DFT results

formula & symmetry & system & theory & result \\
\hline
Ga2 Mn7 O6 & C2/m, #12 & - & DFT-PBEsol & DOS within ~0.4 eV of EF 0.475 states/eV per atom; near-EF spin polarization -24.32 %; maximum local spin moment 3.147 μB \\
C₂₀H₁₀N₂ & P1̄, #2 & at 2 GPa & DFT (LDA) & hole effective mass (harmonic mean over directions) 2.475 m₀ \\